Crystal	Space group	Case	Method	Result
Sn4Si3C	Cm	-	r2SCAN	average DOS within approximately ±0.4 eV of the Fermi level 0.107 states/eV per atom
Mg4Pd3Au	R-3m	neutral Mg vacancy (14-fold site), 32-atom cell	GAM	average DOS within approximately ±0.4 eV of the Fermi level 0.366 states/eV per atom
Ba2Pt3ZnSi4	P-4m2	neutral Si interstitial, 30-atom cell	LDA	average DOS within approximately ±0.4 eV of the Fermi level 0.420 states/eV per atom
Zr2Pt3Se10	P-3m1	Sb replacing Se (SbSe) (site 4 of 5), substituted fraction x = 1/30	HSE06+D3(BJ)	average DOS within approximately ±0.4 eV of the Fermi level 0.127 states/eV per atom
Ti2WCuAl8	Amm2	Fe replacing Al (FeAl) (next to 8 Al, 1 Cu, 2 Ti and 1 W), substituted fraction x = 1/24	PBEsol	average DOS within approximately ±0.4 eV of the Fermi level 0.446 states/eV per atom; spin polarization P close to the Fermi level -6.97 %; net spin magnetisation per cell 1.322 μ_B; largest atomic spin magnetic moment 1.420 μ_B
Y3Si	Pnma	-	LDA	average DOS within approximately ±0.4 eV of the Fermi level 1.272 states/eV per atom
beta-ThSi2	-	neutral interstitial Si (Si(i)), calculated in a cell of 24 atoms	r2SCAN	average DOS within approximately ±0.4 eV of the Fermi level 0.556 states/eV per atom
PdCuZnAl	P4mm	neutral vacancy on the Cu sublattice (VCu), calculated in a cell of 32 atoms	HISS	average DOS within approximately ±0.4 eV of the Fermi level 0.218 states/eV per atom
HfTiSe3Te	P21/m	-	HISS	average DOS within approximately ±0.4 eV of the Fermi level 0.161 states/eV per atom
ordered HfTaTe1.5S0.5Se2	Cm	-	rev-vdW-DF2	average DOS within approximately ±0.4 eV of the Fermi level 0.431 states/eV per atom; mixing energy relative to HfTaS2Se2 and HfTaTe2Se2 in the P2/m structure 4.504 meV/atom
Sr2Ir4ZnSn3	P-4m2	neutral vacancy on the Sn sublattice (VSn) (4-fold site), calculated in a cell of 30 atoms	AM05	average DOS within approximately ±0.4 eV of the Fermi level 0.527 states/eV per atom
Au-Sn compound Au5Sn	R32, rhombohedral	rhenium substitutional on tin, 1 out of 4	optB88-vdW	average DOS within approximately ±0.4 eV of the Fermi level 0.438 states/eV per atom
MgFeO2	P4/mmm	-	PBEsol+SOC	average DOS within approximately ±0.4 eV of the Fermi level 0.581 states/eV per atom; largest atomic spin magnetic moment 3.569 μ_B; maximum magnitude of the site-projected orbital moment 0.078 μ_B
Mn3Co4Si	I4/mmm	Ge replacing Si (GeSi), substituted fraction x = 1/4	r2SCAN	average DOS within approximately ±0.4 eV of the Fermi level 0.577 states/eV per atom; spin polarization P close to the Fermi level 64.08 %; net spin magnetisation per cell 52.01 μ_B; largest atomic spin magnetic moment 3.228 μ_B
NbWAl6	C2/m	neutral vacancy on the Al sublattice (VAl) (next to 8 Al, 3 Nb and 1 W), calculated in a cell of 24 atoms	r2SCAN	average DOS within approximately ±0.4 eV of the Fermi level 0.205 states/eV per atom
ordered Na0.5Li0.5BaNb2O6	I4/mmm	-	MS0	average DOS within approximately ±0.4 eV of the Fermi level 0.177 states/eV per atom
Ti6Rh7Al16	Fm-3m	Mn replacing Ti (MnTi), substituted fraction x = 1/6	HISS	average DOS within approximately ±0.4 eV of the Fermi level 0.227 states/eV per atom
BaMn2Al9	P6/mmm	Sn substituting for Al (2-fold site), 5.56% Sn	r2SCAN	average DOS within approximately ±0.4 eV of the Fermi level 0.333 states/eV per atom; spin polarization P close to the Fermi level -48.51 %; net spin magnetisation per cell 6.865 μ_B; largest atomic spin magnetic moment 1.995 μ_B
LaMn2BSi2	P4/mmm	C replacing B (CB), substituted fraction x = 1/4	HSE06	average DOS within approximately ±0.4 eV of the Fermi level 0.255 states/eV per atom
HfCuSn	P4/nmm	Ti replacing Hf (TiHf), substituted fraction x = 1/8	r2SCAN	average DOS within approximately ±0.4 eV of the Fermi level 0.421 states/eV per atom
Zr6CuGe2	P-62m	-	r2SCAN	average DOS within approximately ±0.4 eV of the Fermi level 0.998 states/eV per atom
Cu17In2	R-3m	Pd replacing Cu (PdCu) (14-fold site), substituted fraction x = 1/34	HSE06	average DOS within approximately ±0.4 eV of the Fermi level 0.256 states/eV per atom
B2 VRu	Pm-3m	Ni substituting for V, 1 in 16	rMS-RPBEl	average DOS within approximately ±0.4 eV of the Fermi level 1.220 states/eV per atom
Ti2NbSi6	C222	neutral vacancy on the Si sublattice (VSi) (14-fold site), calculated in a cell of 36 atoms	PBEsol	average DOS within approximately ±0.4 eV of the Fermi level 0.428 states/eV per atom